Hf2GeN (space group P63/mmc), (10-10) surface | r2SCAN | surface energy: 1.48 J/m²
rhombohedral Cr<sub>3</sub>VO<sub>6</sub>(0001) (space group #148) | r²SCAN+U | surface energy: 1.70 J/m²
monoclinic Ti<sub>8</sub>CN<sub>2</sub>(001) (space group #12) | r2SCAN | surface energy: 1.92 J/m²
orthorhombic Sc<sub>3</sub>CO<sub>2</sub>(010) (space group #71) | r2SCAN | surface energy: 1.70 J/m²
monoclinic Rb<sub>4</sub>Sc<sub>14</sub>Se<sub>14</sub>S<sub>7</sub>(001) (space group #12) | r2SCAN | surface energy: 0.25 J/m²
orthorhombic CsAlTiO<sub>4</sub>(100) (space group #33) | r2SCAN | surface energy: 0.51 J/m²
orthorhombic YBi<sub>2</sub>Cu<sub>3</sub>O<sub>3</sub>Se<sub>3</sub>(201) (space group #59) | r2SCAN | surface energy: 0.56 J/m²
trigonal Mg<sub>8</sub>Hg<sub>4</sub>Ti<sub>8</sub>O<sub>11</sub>(0001) (space group #164) | r2SCAN | surface energy: 0.24 J/m²
hexagonal In<sub>2</sub>GaN<sub>3</sub>(11-21) (space group #169) | r2SCAN (remark: may be polar) | surface energy: 1.84 J/m²
trigonal Sc<sub>2</sub>HfN<sub>3</sub>(10-13) (space group #164) | r²SCAN+rVV10 | surface energy: 2.22 J/m²
orthorhombic NaY<sub>2</sub>CuSe<sub>4</sub>(010) (space group #63) | r2SCAN | surface energy: 0.46 J/m²
In2TeO6 (space group P321), (30-32) surface | r²SCAN+rVV10 | surface energy: 1.59 J/m²
tetragonal ScTiRh<sub>2</sub>SbTe(110) (space group #115) | r2SCAN | surface energy: 1.41 J/m²
rhombohedral RbY<sub>2</sub>ZrO<sub>2</sub>N<sub>2</sub>(0001) (space group #166), another cut of the same face | r²SCAN+rVV10 | surface energy: 1.16 J/m²
Mn5Ga12 (space group Amm2), (013) surface | r2SCAN | surface energy: 0.98 J/m²
Na4CaSc(PO4)3 (space group R3c), (01-12) surface | r2SCAN | surface energy: 0.67 J/m²
orthorhombic NaAlSe<sub>2</sub>(010) (space group #33) | r2SCAN | surface energy: 0.46 J/m²
tetragonal Ti<sub>2</sub>Os(110) (space group #139) | r2SCAN | surface energy: 2.25 J/m²
rhombohedral Li<sub>7</sub>TlCo<sub>8</sub>C<sub>32</sub>O<sub>32</sub>(0001) (space group #160), NM calculation | r2SCAN | surface energy: 0.13 J/m²
orthorhombic ScZr<sub>2</sub>V<sub>3</sub>N<sub>3</sub>(100) (space group #25) | r2SCAN | surface energy: 1.46 J/m²
orthorhombic HgBe<sub>3</sub>Te<sub>4</sub>(210) (space group #31) | r²SCAN+rVV10 | surface energy: 0.41 J/m²
hexagonal manganese monogermanide(20-23) (space group #194) | r2SCAN | surface energy: 1.26 J/m²
tetragonal BaSr<sub>2</sub>GeO<sub>5</sub>(101) (space group #140) | r2SCAN | surface energy: 0.93 J/m²
Pb4TiO6 (space group Cc), (100) surface | r2SCAN (remark: perhaps lowered by a distortion) | surface energy: 0.25 J/m²
monoclinic Cu<sub>16</sub>Ta<sub>9</sub>Nb<sub>6</sub>WO<sub>48</sub>(110) (space group #5) | r2SCAN (remark: perhaps lowered by a distortion) | surface energy: 0.66 J/m²
Sc4Zr2Cu8Be12Zn3 (space group C2/m), (10-1) surface | r2SCAN | surface energy: 1.90 J/m²
tetragonal Mg<sub>4</sub>Se<sub>3</sub>S(102) (space group #121) | r²SCAN+rVV10 | surface energy: 0.66 J/m²
La6AgSb5 (space group Cmcm), (010) surface | r2SCAN | surface energy: 0.54 J/m²
Li2TeCl6 (space group P-31m), (0001) surface | r²SCAN+rVV10 | surface energy: 0.10 J/m²
orthorhombic Rh<sub>5</sub>Zn<sub>2</sub>In<sub>5</sub>(010) (space group #31) | r²SCAN+rVV10 | surface energy: 1.15 J/m²
CaMnSi2O6 (space group C2/c), (110) surface | r²SCAN+U | surface energy: 0.85 J/m²
monoclinic magnesium ferrite(110) (space group #13) | r2SCAN (remark: may be polar) | surface energy: 1.44 J/m²